Formula & Space group & System & experimental value & Functional & Remark & Result \\
\hline
HfNTa & No. 129 & - & - & PBEsol & - & elastic constant C$_{33}$ 297.4 GPa; elastic constant C$_{44}$ 55.61 GPa; direction-averaged ω$_p$ 5.358 eV; Drude ħω_p (ab-plane component) 6.282 eV; unscreened plasma frequency along c 2.683 eV; direction-averaged resistivity scaling figure of merit (ρ$_{0λ}$) 11.70 10⁻¹⁶ Ω m² \\
AlB$_2$P$_3$ & No. 44 & - & - & PBE & - & arithmetic mean of the Voigt and Reuss shear moduli 93.81 GPa; Young's modulus (Voigt–Reuss–Hill average) 225.0 GPa; highest phonon frequency at q = 0 for the cell used in the calculation 717.6 cm^-1; VRH Poisson's ratio 0.199; empirical-model Hv 14.16 GPa; longitudinal wave speed c$_L$ in a polycrystal 9.589 km s⁻¹ \\
Ge$_2$Si$_2$TaTi & No. 22 & - & - & PET-MAD-S 1.6 (machine-learned potential) & without LO-TO splitting & maximum zone-center phonon frequency (no LO-TO splitting) 373 cm^-1 \\
α-GeTe & R3m & +2% biaxial strain in the (11-20) plane & unstrained GeTe (R3m): bulk modulus = 49.9 GPa & PBEsol & - & bulk elastic modulus 36 GPa \\
ZrTaC2 & P4/mmm & - & - & PBE & - & resistivity–mean free path product in the basal plane 10.32 10⁻¹⁶ Ω m²; ρλ along the c-axis 9.365 10⁻¹⁶ Ω m² \\
In3STe2 & P-3m1 & - & - & PET-OMAD-S (machine-learned potential) & - & lowest zone-center optical phonon frequency (negative if imaginary) 59.25 cm^-1 \\
Na3OCl & Pm-3m & +1% biaxial strain in the (001) plane & - & PBEsol & - & E$_{strained}$ − E$_{unstrained}$ 0.853 meV per atom; average of the two in-plane principal stresses (tension taken as positive) 0.814 GPa \\
zinc-blende boron monophosphide & No. 216 & at 5 GPa & BP (zinc blende, F-43m) at ambient pressure: band gap = 2.0 eV & PBE+D3 & - & calculated energy gap 1.26 eV \\